Simulation summary

| Compound | Symmetry | System | Theory | Result |
|---|---|---|---|---|
| CaGaRuSr | Pm, monoclinic | - | r2SCAN+D3(BJ)-ATM | DOS near E$_{F}$ (about ±0.4 eV) 0.640 states/eV per atom |
| L12 InPt$_{3}$ | - | tin-on-platinum substitution (Sn$_{Pt}$), on 1 of 24 sublattice sites | r2SCAN+rVV10+SOC | DOS near E$_{F}$ (about ±0.4 eV) 0.472 states/eV per atom |
| Ir$_{3}$Ni$_{4}$PtSi$_{8}$ | Pm, monoclinic | - | r²SCAN | DOS near E$_{F}$ (about ±0.4 eV) 0.230 states/eV per atom |
| B$_{4}$Ta$_{3}$ | Immm, orthorhombic | niobium-on-tantalum substitution (Nb$_{Ta}$) (12-fold site), on 1 of 15 sublattice sites | TM | DOS near E$_{F}$ (about ±0.4 eV) 0.274 states/eV per atom |
| Au$_{4}$Ca$_{3}$Y | Im-3m, cubic | neutral interstitial oxygen atom (O$_{i}$), 32-atom host supercell | optB86b-vdW | DOS near E$_{F}$ (about ±0.4 eV) 0.588 states/eV per atom |
| Al$_{2}$CoCu$_{2}$ | R3m, rhombohedral | silicon-on-aluminum substitution (Si$_{Al}$) (next to 9 Al and 3 Co), on 1 of 14 sublattice sites | N12 | DOS near E$_{F}$ (about ±0.4 eV) 0.643 states/eV per atom; spin polarization P close to the Fermi level -23.48 %; largest local magnetic moment (spin contribution) 0.815 Bohr magnetons |
| Ta4CoP | I422 | C substituting for P, 1 in 4 | HSE | DOS near E$_{F}$ (about ±0.4 eV) 0.447 states/eV per atom |
| AuBiPd$_{2}$ | Fm-3m, cubic | silicon-on-bismuth substitution (Si$_{Bi}$), on 1 of 8 sublattice sites | vdW-DF3-opt1 | DOS near E$_{F}$ (about ±0.4 eV) 0.378 states/eV per atom |